{"compound": "Hg3Te2I2", "space_group": "I2_13, no. 199", "method": "r2SCAN, static, by perturbation theory", "powder-averaged static SHG coefficient [pm/V]": 1.11, "static SHG d_max (parallel polarizations) [pm/V]": 1.51}
{"compound": "CH2BN", "space_group": "Pmm2, no. 25", "method": "r2SCAN, static, by perturbation theory", "powder-averaged static SHG coefficient [pm/V]": 4.62, "static SHG d_max (parallel polarizations) [pm/V]": 6.78}
{"compound": "Dy2MgTiO6", "space_group": "Pm, no. 6", "method": "r2SCAN, static, by perturbation theory", "powder-averaged static SHG coefficient [pm/V]": 3.58, "static SHG d_max (parallel polarizations) [pm/V]": 5.69}
{"compound": "MgTiSb2F12", "space_group": "P3", "method": "r2SCAN, static, by perturbation theory", "powder-averaged static SHG coefficient [pm/V]": 1.25, "static SHG d_max (parallel polarizations) [pm/V]": 1.74}
{"compound": "Cs2Te2S", "space_group": "Cc, no. 9", "method": "r2SCAN, static, by perturbation theory", "powder-averaged static SHG coefficient [pm/V]": 403.05, "static SHG d_max (parallel polarizations) [pm/V]": 936.27}
{"compound": "InGaSe2S", "space_group": "Cmc2_1, no. 36", "method": "r2SCAN, static, by perturbation theory", "powder-averaged static SHG coefficient [pm/V]": 9.67, "static SHG d_max (parallel polarizations) [pm/V]": 13.96}
{"compound": "Mg3GeSb4(BF4)4F18", "space_group": "R3, no. 146", "method": "r2SCAN, static, by perturbation theory", "powder-averaged static SHG coefficient [pm/V]": 1.15, "static SHG d_max (parallel polarizations) [pm/V]": 1.67}
{"compound": "KNaTeS2", "space_group": "Cmc2_1, no. 36", "method": "r2SCAN, static, by perturbation theory", "powder-averaged static SHG coefficient [pm/V]": 314.35, "static SHG d_max (parallel polarizations) [pm/V]": 534.53}
{"compound": "Cs2TeSe2", "space_group": "Cmc2_1, no. 36", "method": "r2SCAN, static, by perturbation theory", "powder-averaged static SHG coefficient [pm/V]": 219.57, "static SHG d_max (parallel polarizations) [pm/V]": 362.93}
{"compound": "ZnMoSeO6", "space_group": "P2_12_12, no. 18", "method": "r2SCAN, static, by perturbation theory", "powder-averaged static SHG coefficient [pm/V]": 5.49, "static SHG d_max (parallel polarizations) [pm/V]": 7.50}
{"compound": "lithium niobite", "space_group": "R3m, no. 160", "method": "r2SCAN, static, by perturbation theory", "powder-averaged static SHG coefficient [pm/V]": 45.91, "static SHG d_max (parallel polarizations) [pm/V]": 66.51}
{"compound": "NaZnAsS4", "space_group": "I-4", "method": "r2SCAN, static, by perturbation theory", "powder-averaged static SHG coefficient [pm/V]": 16.05, "static SHG d_max (parallel polarizations) [pm/V]": 21.93}
{"compound": "GaAlTe2", "space_group": "R3m, no. 160", "method": "r2SCAN, static, by perturbation theory", "powder-averaged static SHG coefficient [pm/V]": 30.42, "static SHG d_max (parallel polarizations) [pm/V]": 44.21}
{"compound": "NbO2I", "space_group": "Ama2, no. 40", "method": "r2SCAN, static, by perturbation theory", "powder-averaged static SHG coefficient [pm/V]": 15.87, "static SHG d_max (parallel polarizations) [pm/V]": 34.37}
{"compound": "Zn4SnS6", "space_group": "C222", "method": "r2SCAN, static, by perturbation theory", "powder-averaged static SHG coefficient [pm/V]": 14.21, "static SHG d_max (parallel polarizations) [pm/V]": 19.42}
{"compound": "BiVTeO6", "space_group": "P-42_1m, no. 113", "method": "r2SCAN, static, by perturbation theory", "powder-averaged static SHG coefficient [pm/V]": 14.42, "static SHG d_max (parallel polarizations) [pm/V]": 19.70}